compound; case; method; remark; mixing energy relative to isostructural SnGeSe4 and SnGeS4 sheets [meV/atom]
Sn2Ge2Se3S5; 2D slab; DFT (PBE); doubtful: it includes the strain energy of another functional's geometry; -0.653
Sn2Ge2Se5S3; 2D slab; PBE+D3(BJ); doubtful: it includes the strain energy of another functional's geometry; 0.168